* TaCo (P4/mmm): SevenNet-l3i5 (machine-learned potential) (remark: doubtful: it relaxed to a cell whose proportions differ from the given one's by over 8%) energy of formation -0.14 eV per atom
* cubic ZrNbF6 (Fm-3m, no. 225): DFT-LDA (remark: doubtful: it includes the strain energy of another functional's geometry) energy of formation -3.18 eV per atom
* monoclinic Y4CuO7 (C2/m, no. 12): r²SCAN+rVV10 energy of formation -3.36 eV per atom
* Pu4LuCo3 (I4/mcm): AM05 (remark: doubtful: it includes the strain energy of another functional's geometry) energy of formation -0.10 eV per atom
* LaYFe2CGe2 (Cm): PET-OMat-S (machine-learned potential) energy of formation -0.59 eV per atom
* monoclinic Cu2PbSeS2 (Cc, no. 9): PET-OMAD-S (machine-learned potential) energy of formation -0.23 eV per atom
* tetragonal Ca2CdPt4Ge3 (P-4m2, no. 115): GGA-PBEsol energy of formation -0.73 eV per atom
* hexagonal YZnPb (P63/mmc, no. 194): r²SCAN+SOC energy of formation -0.57 eV per atom
* tetragonal FeGaAl (P42/mmc, no. 131): LAK (remark: not the ground state; doubtful: it includes the strain energy of another functional's geometry) energy of formation -0.02 eV per atom
* orthorhombic TlInCdGeS4 (I222, no. 23): DFT-LDA (remark: doubtful: it includes the strain energy of another functional's geometry) energy of formation -0.44 eV per atom
* rhombohedral InGa6P5As2 (R3m, no. 160): r2SCAN meta-GGA energy of formation -0.45 eV per atom
* tetragonal Ti2Fe2Rh2GaAl (P-4m2, no. 115): r2SCAN meta-GGA energy of formation -0.67 eV per atom